Simulation summary

Al4AsP2Sb (space group R3m) | LDA (remark: doubtful: the gap is so narrow that the bands may be inverted) | effective mass of electrons: 0.34 m_e
Pb4SSe2Te (space group P4mm) | r2SCAN | effective mass of electrons: 0.67 m_e
Ga4Ge2TeSe (space group I-4) | PBEsol+D3 (remark: doubtful: the gap is so narrow that the bands may be inverted) | effective mass of electrons: 0.02 m_e
HfS6Se2Sn3 (space group C2/m) | AM05 | effective mass of electrons: 0.44 m_e
Li2MgSSe3Sn (space group P1) | r2SCAN | effective mass of electrons: 0.37 m_e
CdMg4Se6Zn (space group P1) | optPBE-vdW | effective mass of electrons: 0.17 m_e
BaRaSe2 (space group P4/mmm), 1 + 1 superlattice | r2SCAN (remark: doubtful) | effective mass of electrons: 0.43 m_e
KLiZnTe2 (space group I-4m2) | PBEsol | effective mass of electrons: 0.16 m_e
AlAsSeSi (space group P3m1) | TASK (remark: doubtful) | effective mass of electrons: 0.62 m_e
CuKS (space group Pnma) | PBEsol | effective mass of electrons: 0.50 m_e
Ag2CdS2Se2Sn (space group Fmm2) | r2SCAN | effective mass of electrons: 0.08 m_e
CuMgP (space group F-43m) | PBEsol+D3(BJ) | effective mass of electrons: 0.45 m_e
MgAl2Se4 (space group Fd-3m) | TASK | effective mass of electrons: 0.37 m_e
Cs4Au2BiSb (space group Amm2) | AK13 | effective mass of electrons: 0.83 m_e
Ag2CdMgSc2Te6 (space group P1) | LDA (remark: doubtful) | effective mass of electrons: 0.89 m_e
AlBGaP3 (space group Imm2) | PBEsol+D3(BJ)-ATM | effective mass of electrons: 0.33 m_e